1. monoclinic hafnia [P2_1/c, No. 14], defect pair of Mg incorporated on the Hf sublattice and Li at an interstitial site, charge 0, spin 1/2, about C1 symmetry, nucleus: O with 1 Li at 2.01 Å, 2 Hf at 2.03 to 2.13 Å and 1 Mg at 2.07 Å, 2.68 Å from the atom with the most spin: DD-PBE0 on HSE06 geometries (remark: this charge is never the stable one) ¹⁷O Fermi contact term -7.63 MHz, anisotropic part b of the ¹⁷O hyperfine interaction (A∥ = a_iso + 2b) -6.93 MHz, net spin within the atom's Voronoi cell 0.040 electrons